Simulation summary

amorphous In-Zn-O with In:Zn = 1:1, In atom (neighbours O at 2.07, 2.09, 2.09, 2.17 and 2.42 Å; nearest metal Zn at 2.88 Å; 4.97 Å from the defect) at an O vacancy (charge +1; the missing O was bonded to 1 In and 3 Zn; nearest metals In at 1.8 Å, Zn at 1.9 Å, Zn at 2.2 Å, Zn at 2.6 Å and Zn at 3.3 Å)
functional: DFT-r2SCAN
remark: a learned potential made the glass; it may ionize in a larger cell; this form is never the stable one in HSE06
net s spin on the atom (in its PAW sphere): 0.003 electrons
net p spin on the atom (in its PAW sphere): 0.001 electrons
net d spin on the atom (in its PAW sphere): 0.001 electrons

amorphous In-Ga-O with In:Ga = 1:2, O atom (neighbours Ga at 2.07 Å (which has 5 O), In at 2.19 Å (5 O), In at 2.24 Å (6 O), In at 2.57 Å (6 O); 1.59 Å from the defect) at an O vacancy (charge +1; the missing O was bonded to 1 In and 2 Ga; nearest metals Ga at 1.7 Å, In at 1.9 Å, Ga at 2.3 Å, In at 2.7 Å and Ga at 3.5 Å)
functional: LAK on r2SCAN geometries
remark: a learned potential made the glass; this form is never the stable one in HSE06
net s spin on the atom (in its PAW sphere): 0.012 electrons
net p spin on the atom (in its PAW sphere): 0.070 electrons

amorphous InGaZnO4 with a low mass density of 5.24 g cm⁻³, In atom (neighbours O at 2.08, 2.10, 2.12, 2.13 and 2.14 Å; nearest metal In at 3.23 Å; 4.66 Å from the defect) at an O vacancy (charge +1; the missing O was bonded to 2 In, 1 Ga and 1 Zn; nearest metals Ga at 1.8 Å, Zn at 2.3 Å, In at 2.4 Å, In at 3.1 Å and Ga at 3.7 Å)
functional: DFT-r2SCAN
remark: a learned potential made the glass; this form is never the stable one in HSE06
net s spin on the atom (in its PAW sphere): 0.005 electrons
net p spin on the atom (in its PAW sphere): 0.002 electrons
net d spin on the atom (in its PAW sphere): 0.001 electrons

amorphous Ga2O3, Ga atom (neighbours O at 1.80, 1.82, 1.85 and 1.92 Å; nearest metal Ga at 2.93 Å; 2.25 Å from the defect) at an O vacancy holding one H (charge 0; as H on metal; the missing O was bonded to 3 Ga; nearest metals Ga at 1.1 Å, Ga at 1.8 Å, Ga at 3.0 Å, Ga at 3.5 Å and Ga at 3.7 Å)
functional: HSE06 on r2SCAN geometries
remark: a learned potential made the glass; this form is never the stable one in HSE06
net s spin on the atom (in its PAW sphere): -0.001 electrons
net p spin on the atom (in its PAW sphere): -0.001 electrons
net d spin on the atom (in its PAW sphere): 0.003 electrons

amorphous Ga-Zn-O with Ga:Zn = 1:2, Zn atom (neighbours O at 1.90, 1.93, 2.05 and 2.24 Å; nearest metal Ga at 3.17 Å; 2.8 Å from the defect) at interstitial H (charge 0; as H on metal; nearest metals Zn at 1.9 Å, Zn at 1.9 Å, Zn at 2.8 Å, Ga at 2.9 Å and Ga at 3.4 Å)
functional: HSE06 on r2SCAN geometries
remark: a learned potential made the glass; the structure isn't a minimum in HSE06; this form is never the stable one in HSE06
net s spin on the atom (in its PAW sphere): -0.001 electrons
net p spin on the atom (in its PAW sphere): -0.001 electrons
net d spin on the atom (in its PAW sphere): 0.000 electrons

In-Ga-Zn oxide (amorphous, 3:2:1 metal atomic ratio), O atom (neighbours Ga at 1.84 Å (which has 4 O), Ga at 1.88 Å (4 O), Zn at 2.02 Å (5 O); H at 2.22 Å; 2.22 Å from the defect) at interstitial H (charge 0; as H on metal; nearest metals Zn at 1.7 Å, Zn at 2.3 Å, Ga at 2.9 Å, Ga at 3.2 Å and Ga at 3.3 Å)
functional: LAK on r2SCAN geometries
remark: a learned potential made the glass; the structure isn't a minimum in HSE06; this form is never the stable one in HSE06
net s spin on the atom (in its PAW sphere): 0.006 electrons
net p spin on the atom (in its PAW sphere): 0.097 electrons

amorphous In-Zn-O with In:Zn = 1:3, Zn atom (neighbours O at 1.92, 1.93 and 2.03 Å; nearest metal Zn at 2.59 Å; 1.8 Å from the defect) with the most spin in its sphere at an O vacancy (charge +1; the missing O was bonded to 2 In and 2 Zn; nearest metals Zn at 1.8 Å, Zn at 2.3 Å, In at 2.4 Å, In at 2.6 Å and Zn at 2.8 Å)
functional: DFT-r2SCAN
remark: a learned potential made the glass; it may ionize in a larger cell; this form is never the stable one in HSE06
net s spin on the atom (in its PAW sphere): 0.069 electrons
net p spin on the atom (in its PAW sphere): 0.055 electrons
net d spin on the atom (in its PAW sphere): -0.005 electrons

amorphous Ga-Zn-O with Ga:Zn = 1:1, Zn atom (neighbours O at 1.98, 1.99, 2.02 and 2.09 Å; nearest metal Ga at 2.98 Å; 4.38 Å from the defect) at an O vacancy (charge +1; the missing O was bonded to 4 Zn; nearest metals Zn at 1.9 Å, Zn at 1.9 Å, Zn at 2.1 Å, Zn at 2.8 Å and Ga at 3.3 Å)
functional: DFT-r2SCAN
remark: a learned potential made the glass; this form is never the stable one in HSE06
net s spin on the atom (in its PAW sphere): 0.003 electrons
net p spin on the atom (in its PAW sphere): 0.001 electrons
net d spin on the atom (in its PAW sphere): 0.001 electrons

In-Ga-Zn oxide (amorphous, 1:4:1 metal atomic ratio), Ga atom (neighbours O at 1.80, 1.80, 1.89 and 1.89 Å; nearest metal Ga at 3.06 Å; 4.73 Å from the defect) at an O vacancy (charge +1; the missing O was bonded to 1 In, 1 Ga and 1 Zn; nearest metals In at 2.0 Å, Ga at 2.1 Å, Zn at 2.2 Å, Ga at 3.3 Å and Ga at 3.7 Å)
functional: DFT-r2SCAN
remark: a learned potential made the glass; this form is never the stable one in HSE06
net s spin on the atom (in its PAW sphere): 0.003 electrons
net p spin on the atom (in its PAW sphere): 0.003 electrons
net d spin on the atom (in its PAW sphere): 0.001 electrons

In-Ga-Zn oxide (amorphous, 1:3:6 metal atomic ratio), Ga atom (neighbours O at 1.81, 1.84, 1.87 and 1.88 Å; nearest metal Zn at 2.89 Å; 2.83 Å from the defect) at interstitial H (charge 0; as H on metal; nearest metals Zn at 1.7 Å, Zn at 1.7 Å, Ga at 2.8 Å, Zn at 2.8 Å and Zn at 3.1 Å)
functional: DFT-r2SCAN
remark: a learned potential made the glass; the structure isn't a minimum in HSE06; this form is never the stable one in HSE06
net s spin on the atom (in its PAW sphere): -0.002 electrons
net p spin on the atom (in its PAW sphere): -0.003 electrons
net d spin on the atom (in its PAW sphere): 0.001 electrons

In-Ga-Zn oxide (amorphous, 2:1:3 metal atomic ratio), O atom (neighbours Ga at 1.81 Å (which has 4 O), Zn at 2.03 Å (4 O), In at 2.13 Å (4 O), Zn at 2.37 Å (4 O); 3.45 Å from the defect) at an O vacancy (charge +1; the missing O was bonded to 2 In and 1 Zn; nearest metals In at 2.1 Å, In at 2.3 Å, Zn at 2.3 Å, In at 3.0 Å and In at 3.2 Å)
functional: LAK on r2SCAN geometries
remark: a learned potential made the glass; this form is never the stable one in HSE06
net s spin on the atom (in its PAW sphere): 0.005 electrons
net p spin on the atom (in its PAW sphere): 0.049 electrons

amorphous In-Ga-O with In:Ga = 1:5, Ga atom (neighbours O at 1.82, 1.85, 1.86 and 1.89 Å; nearest metal Ga at 3.09 Å; 4.36 Å from the defect) at an O vacancy (charge +1; the missing O was bonded to 3 Ga; nearest metals Ga at 1.8 Å, Ga at 2.2 Å, Ga at 2.2 Å, Ga at 2.7 Å and Ga at 3.4 Å)
functional: LAK on r2SCAN geometries
remark: a learned potential made the glass; this form is never the stable one in HSE06
net s spin on the atom (in its PAW sphere): 0.005 electrons
net p spin on the atom (in its PAW sphere): 0.004 electrons
net d spin on the atom (in its PAW sphere): 0.001 electrons

In-Ga-Zn oxide (amorphous, 1:3:2 metal atomic ratio), Ga atom (neighbours O at 1.84, 1.90, 1.99, 2.05 and 2.32 Å; H at 1.95 Å; nearest metal Zn at 2.74 Å; 1.95 Å from the defect) at interstitial H (charge 0; as H on metal; nearest metals Zn at 1.8 Å, Ga at 1.9 Å, Ga at 2.8 Å, Ga at 2.8 Å and Zn at 3.1 Å)
functional: DFT-r2SCAN
remark: a learned potential made the glass; this form is never the stable one in HSE06
net s spin on the atom (in its PAW sphere): -0.011 electrons
net p spin on the atom (in its PAW sphere): 0.001 electrons
net d spin on the atom (in its PAW sphere): 0.019 electrons

In-Ga-Zn oxide (amorphous, 1:2:1 metal atomic ratio), O atom (neighbours Ga at 1.81 Å (which has 3 O), In at 2.07 Å (5 O), Zn at 2.07 Å (4 O); 4.4 Å from the defect) at an O vacancy holding one H (charge 0; as H on metal; the missing O was bonded to 1 In, 1 Ga and 1 Zn; nearest metals Ga at 1.8 Å, In at 2.1 Å, Zn at 2.5 Å, Ga at 2.9 Å and Zn at 3.1 Å)
functional: LAK on r2SCAN geometries
remark: a learned potential made the glass; it may ionize in a larger cell; this form is never the stable one in HSE06
net s spin on the atom (in its PAW sphere): 0.004 electrons
net p spin on the atom (in its PAW sphere): 0.051 electrons

amorphous In-Zn oxide (In:Zn = 5:1), O atom (neighbours Zn at 1.97 Å (which has 4 O), In at 2.15 Å (5 O), In at 2.19 Å (5 O), In at 2.34 Å (6 O); 2.63 Å from the defect) at an O vacancy holding two H (charge +1; as two H on metals; the missing O was bonded to 4 In and 1 Zn; nearest metals Zn at 1.9 Å, In at 2.4 Å, In at 2.6 Å, In at 2.8 Å and In at 2.8 Å)
functional: LAK on r2SCAN geometries
remark: a learned potential made the glass; the structure isn't a minimum in HSE06; this form is never the stable one in HSE06
net s spin on the atom (in its PAW sphere): 0.002 electrons
net p spin on the atom (in its PAW sphere): 0.057 electrons

amorphous Ga-Zn-O with Ga:Zn = 2:1, O atom (neighbours Ga at 1.80 Å (which has 4 O), Ga at 1.89 Å (3 O), Zn at 1.95 Å (4 O); 2.62 Å from the defect) at an O vacancy (charge +1; the missing O was bonded to 3 Ga; nearest metals Ga at 1.7 Å, Ga at 2.4 Å, Zn at 3.3 Å, Zn at 3.4 Å and Ga at 3.5 Å)
functional: HSE06 on r2SCAN geometries
remark: a learned potential made the glass; this form is never the stable one in HSE06
net s spin on the atom (in its PAW sphere): 0.007 electrons
net p spin on the atom (in its PAW sphere): 0.065 electrons

In-Ga-Zn oxide (amorphous, 2:1:1 metal atomic ratio), In atom (neighbours O at 2.14, 2.18, 2.19, 2.20, 2.27 and 2.29 Å; nearest metal Ga at 3.02 Å; 3.91 Å from the defect) at an O vacancy (charge +1; the missing O was bonded to 2 In and 1 Ga; nearest metals In at 1.9 Å, Ga at 2.2 Å, In at 2.2 Å, Zn at 3.8 Å and In at 3.9 Å)
functional: HSE06 on r2SCAN geometries
remark: a learned potential made the glass; this form is never the stable one in HSE06
net s spin on the atom (in its PAW sphere): -0.001 electrons
net p spin on the atom (in its PAW sphere): -0.001 electrons
net d spin on the atom (in its PAW sphere): 0.000 electrons

amorphous Ga-Zn-O with Ga:Zn = 5:1, O atom (neighbours Ga at 1.84 Å (which has 3 O), Zn at 1.87 Å (4 O), Ga at 1.94 Å (5 O); 2.63 Å from the defect) at an O vacancy (charge +1; the missing O was bonded to 2 Ga and 1 Zn; nearest metals Ga at 1.6 Å, Zn at 2.0 Å, Ga at 2.5 Å, Ga at 2.8 Å and Ga at 3.2 Å)
functional: HSE06 on r2SCAN geometries
remark: a learned potential made the glass; this form is never the stable one in HSE06
net s spin on the atom (in its PAW sphere): 0.009 electrons
net p spin on the atom (in its PAW sphere): 0.043 electrons

In-Ga-Zn oxide (amorphous, 2:3:1 metal atomic ratio), In atom (neighbours O at 2.09, 2.12, 2.19 and 2.39 Å; nearest metal Zn at 2.77 Å; 1.88 Å from the defect) with the most spin in its sphere at an O vacancy (charge +1; the missing O was bonded to 2 In, 1 Ga and 1 Zn; nearest metals Zn at 1.6 Å, In at 1.9 Å, In at 2.4 Å, Ga at 2.6 Å and Ga at 3.7 Å)
functional: HSE06 on r2SCAN geometries
remark: a learned potential made the glass; it may ionize in a larger cell; this form is never the stable one in HSE06
net s spin on the atom (in its PAW sphere): 0.207 electrons
net p spin on the atom (in its PAW sphere): 0.081 electrons
net d spin on the atom (in its PAW sphere): 0.004 electrons

In-Ga-Zn oxide (amorphous, 1:1:2 metal atomic ratio), In atom (neighbours O at 2.14, 2.14, 2.14, 2.16, 2.21 and 2.28 Å; nearest metal Zn at 3.03 Å; 5.08 Å from the defect) at an O vacancy (charge +1; the missing O was bonded to 1 In and 2 Ga; nearest metals Ga at 1.8 Å, In at 2.3 Å, Ga at 3.0 Å, Zn at 3.1 Å and Ga at 3.4 Å)
functional: LAK on r2SCAN geometries
remark: a learned potential made the glass; it may ionize in a larger cell; this form is never the stable one in HSE06
net s spin on the atom (in its PAW sphere): 0.004 electrons
net p spin on the atom (in its PAW sphere): 0.001 electrons
net d spin on the atom (in its PAW sphere): 0.000 electrons

In-Ga-Zn oxide (amorphous, 1:1:4 metal atomic ratio), In atom (neighbours O at 2.05, 2.06, 2.19, 2.24 and 2.30 Å; nearest metal Zn at 3.06 Å; 4.37 Å from the defect) at an O vacancy (charge +1; the missing O was bonded to 1 Ga and 2 Zn; nearest metals Ga at 1.8 Å, Zn at 2.0 Å, Zn at 2.3 Å, Zn at 3.1 Å and Zn at 3.1 Å)
functional: LAK on r2SCAN geometries
remark: a learned potential made the glass; this form is never the stable one in HSE06
net s spin on the atom (in its PAW sphere): 0.002 electrons
net p spin on the atom (in its PAW sphere): 0.002 electrons
net d spin on the atom (in its PAW sphere): 0.000 electrons